Simulation summary

## Sn2Mg5 in Ibam, #72
r²SCAN results
Fermi-level DOS projected onto Sn 5s orbitals (per eV per Sn atom): 0.061
Fermi-level DOS projected onto Sn 5p orbitals (per eV per Sn atom): 0.23

## IrPTe in P2_13, #198
r²SCAN results
volume: 18.6 A^3/atom

## PtPbCa2O6 in P2_1/c, #14
r²SCAN results
n(O 2p) per atom summed over filled states: 5.0
occupied O 2p band center relative to the valence band maximum: -2.99 eV

## Zn5Ir5La2 in Pmmm, #47
r²SCAN results
n(Zn 3d) per atom summed over filled states: 9.9
zinc 3d band centre (filled states only, Fermi level at zero): -7.43 eV